Calculated properties

Crystal	System	Method	Remark	Result
Al–O bond cleavage in Al(OH)₂(H₂O)-OAl(OH)₂(H₂O) (a cluster model of Al₂O₃) by H₂O₂ in aqueous solution with the reagent's O–O bond left intact	3 extra explicit H2O, [etchant] = 1 M, incoming ligand coordinates to the metal first	PBE0-D3(BJ)/SMD//B3LYP-D4	this method missed its lab check; includes the metal's uptake of water; the metal may hold too few waters; forms with a further bridge, which can be much lower, were left out	ΔG(separated reactants → Int2) at 25 °C, with the bond still intact and a new ligand other than water on the metal -4.1 kJ mol⁻¹; G(TS3, Al-O breaking + H transfer) − G(separated reactants) at 25 °C 36.6 kJ mol⁻¹
HF/H₃O⁺-mediated Si-O bond breaking in Si(OH)₃-OPO(OH)₂ (phosphosilicate glass cluster model) in water	with 3 extra water molecules treated explicitly, 1 mol L⁻¹ preassembled etchant, via an associative pathway	r2SCAN-D4/SMD//B3LYP-D4	this method missed its lab check	ΔG of the second intermediate vs. separated reactants (adduct, 25 °C) -20.6 kJ mol⁻¹
HF-induced splitting of GaCl₂(H₂O)-SbH₂ (GaSb model cluster) at its Ga–Sb bond under aqueous conditions	3 extra explicit H2O, [etchant] = 1 M, incoming ligand coordinates to the metal first	ωB97M-V/SMD//B3LYP-D4	this method missed its lab check; includes the metal's uptake of water; the metal may hold too few waters	ΔG(separated reactants → Int2) at 25 °C, with the bond still intact and a new ligand other than water on the metal 29.3 kJ mol⁻¹